First-principles data

MoAs in P6$_{3}$/mmc was studied in LDA, where its electronic density of states near the Fermi level (within about 0.2 eV) equals 0.500 states/eV per atom and its mean Fermi velocity ⟨v$_{F}$⟩ equals 5.350 10⁵ m/s. Within vdW-DF2, WCoSi$_{4}$ in P4/mmm is found to have an electronic density of states near the Fermi level (within about 0.2 eV) of 0.291 states/eV per atom. Within PBEsol, Fe$_{5}$Ni$_{3}$ in Cmmm is found to have an electronic density of states near the Fermi level (within about 0.2 eV) of 0.796 states/eV per atom, a spin polarisation in the vicinity of the Fermi level of -55.74 % and a max. atomic spin moment m$_{s}$ of 2.700 μ_B. Within PBE, PtAuSn$_{8}$ in C222 (remark: doubtful) is found to have an electronic density of states near the Fermi level (within about 0.2 eV) of 0.441 states/eV per atom. Within PBEsol, Pd$_{4}$ZnPb in P$\bar{6}$m2 (lattice fixed to that of Ni$_{4}$ZnPb) is found to have an electronic density of states near the Fermi level (within about 0.2 eV) of 0.323 states/eV per atom. VWO$_{5}$ in I4mm (at a pressure of 6 GPa) was studied in r2SCAN, where its electronic density of states near the Fermi level (within about 0.2 eV) equals 0.303 states/eV per atom. MgPd$_{6}$Au in P4/mmm was studied in PBE, where its electronic density of states near the Fermi level (within about 0.2 eV) equals 1.020 states/eV per atom. Within rVV10, Ti$_{2}$CSe$_{2}$ in I4/mmm is found to have an electronic density of states near the Fermi level (within about 0.2 eV) of 0.574 states/eV per atom, a G$_{Hill}$ of 31.95 GPa, a polycrystalline Young's modulus (Hill) of 79.65 GPa, an elastic modulus C$_{11}$ of 217.3 GPa, an elastic modulus C$_{12}$ of 68.85 GPa and an elastic modulus C$_{13}$ of 16.07 GPa. Within revPBE, BaSrTi$_{2}$Se$_{6}$ in P4/mmm (at a pressure of 4 GPa) (remark: doubtful) is found to have an electronic density of states near the Fermi level (within about 0.2 eV) of 0.307 states/eV per atom. Within PBEsol, GaB$_{4}$N$_{3}$As$_{2}$ in R3m is found to have an electronic density of states near the Fermi level (within about 0.2 eV) of 0.053 states/eV per atom. Within LDA, Pd$_{3}$Ni$_{3}$Si$_{2}$ in Pmmm (remark: doubtful) is found to have an electronic density of states near the Fermi level (within about 0.2 eV) of 0.382 states/eV per atom. Li$_{2}$ScTiRh$_{4}$ in R$\bar{3}$m was studied in MS2, where its electronic density of states near the Fermi level (within about 0.2 eV) equals 0.475 states/eV per atom.